DFT results

| Compound | Space group | System | Functional | Remark | Result | experiment |
|---|---|---|---|---|---|---|
| ordered Sn₀.₅Si₁.₅GePbC₂ | P1, No. 1 | - | WC | doubtful: it includes the strain energy of another functional's geometry | energy of mixing from Sn3Si3C4Ge2 and Pb3Si3C4Ge2 in the Cm structure -10.15 meV/atom | - |
| RhMnBaP₂(100) surface | I-4m2, No. 119 | film thickness 3.9 Å | HISS | - | magnetic moment 0.9 μB per atom | - |
| Cr3AgO8 | P-1 | Mn substituting for Cr (6-fold site), 1 in 9 | DFT-r2SCAN | - | substitution energy 1.0 eV | - |
| InGaAl4Sb6 | Cm | - | GAM | doubtful: the gap is so narrow that the bands may be inverted | hole mass (harmonic mean over directions) 0.067 m_e | - |
| AlCuPt₂ | P4/mmm, No. 123 | Ni_Cu, 1/8 substitution | DFT-PBEsol | - | substitution energy 0.1 eV | - |
| RuScK₂O₆ | Fm-3m, No. 225 | Ba_K, 1/8 substitution | DFT-PBEsol | doubtful | substitution energy -4.0 eV | - |
| Ca₃N₂ | R-3c, No. 167 | - | MACE-MPA-0+D3(BJ) (machine-learned potential) | - | formation energy -0.9 eV per atom | Ca3N2 (Ia-3): formation enthalpy -430 kJ/mol |
| ZrO₂(110) surface | Pca2₁, No. 29 | film thickness 7.3 Å | DFT-r2SCAN | - | surface energy 1.6 J/m² | ZrO2 (monoclinic, P21/c): mean surface energy 2.9 J/m² (surface enthalpy, hydrated surface, averaged over facets, calorimetry on nanoparticles) |
| ordered WGe₀.₂Si₁.₈ | I4mm, No. 107 | Nb_W (site 1 of 5), x_Nb = 20% | TM | - | density of states within about 0.4 eV of the Fermi level 0.189 states/eV per atom | - |
| Al₂Ga₄Ca₃ | C2/m, No. 12 | Oᵢ⁰, 27-atom simulation cell, with respect to the elemental phases | SevenNet-0 (machine-learned potential) | - | formation energy -3.9 eV | - |
| NbRh | Pmma | (110) surface, 7.8 Å film | DFT-PBEsol | - | density of states within about 0.2 eV of the Fermi level 0.891 states/eV per atom | - |
| Al₅Ag₄ | P-1, No. 2 | - | PET-MAD-S 1.6 (machine-learned potential) | - | shear modulus (Hill average) 27.10 GPa; Young's modulus (Hill average) 74.25 GPa; Poisson's ratio (Hill average) 0.370; longitudinal speed of sound in a polycrystal 4.530 km/s; transverse speed of sound in a polycrystal 2.060 km/s; elastic Debye temperature 272.3 K | - |
| MoVTa | - | (100) thin film, around 8 Å in thickness, indices relative to the ordered structure's axes, outermost V exchanged for Nb | DFT-r2SCAN | - | work function 4.0 eV | - |
| SrPd4Si4 | I4/m | (100) surface, 8.3 Å film | optB86b-vdW | - | work function 4.3 eV | - |
| VMoCr₂N₄ | P-6m2, No. 187 | - | DFT-HSE06 | - | density of states within about 0.2 eV of the Fermi level 0.336 states/eV per atom | - |
| ZnRhCa | C2/m, No. 12 | Ga_Zn, 1/12 substitution | rev-vdW-DF2 | doubtful: it includes the strain energy of another functional's geometry | substitution energy -0.4 eV | - |
| Al₆CuPdBa₂ | R-3m, No. 166 | Vac_Cu⁰, periodic cell with 40 atoms | DFT-PBEsol | - | density of states within about 0.4 eV of the Fermi level 0.352 states/eV per atom | - |
| SnZnPSb(010) surface | Cc, No. 9 | film thickness 12.7 Å | TM | - | electron affinity 4.4 eV | - |
| ordered Rb₁.₅Na₀.₅BeF₄ | P-3m1, No. 164 | Vac_F⁰ (5-fold site), periodic cell with 28 atoms | DFT-r2SCAN | - | mean outward shift of the defect site's first shell of neighbours 0.085 Å; largest shift of a host atom 0.394 Å | - |
| MgPd3Au3 | P63/m | (0001) surface, 9.3 Å film | r²SCAN+D3(BJ)-ATM | - | density of states within about 0.2 eV of the Fermi level 0.250 states/eV per atom | - |
| BaGaAlTe4 | - | (100) film, about 8 Å thick (on the ordered crystal's own axes), with Se for the outermost Te | DFT-PBEsol | - | mean distance to the nearest neighbour 2.643 Å; height between the outermost atoms 6.628 Å; distance from a replaced site to the nearest atom of the rest of the film 2.427 Å | - |
| ordered W₀.₅Mo₀.₅Pt | Pm, No. 6 | Re_Mo (next to 2 Mo, 8 Pt and 2 W), 1/8 substitution | DFT-HSE06 | - | density of states within about 0.4 eV of the Fermi level 0.546 states/eV per atom | - |
| WB | - | (100) thin film, t ≈ 10 Å, outermost W atoms replaced with Mo | SG4 | - | density of states within about 0.2 eV of the Fermi level 0.500 states/eV per atom | - |
| PbTi₂Ba₃O₉ | P-3m1, No. 164 | Cl_O (next to 2 Ti), 1/18 substitution | DFT-PBEsol | - | substitution energy 2.3 eV | - |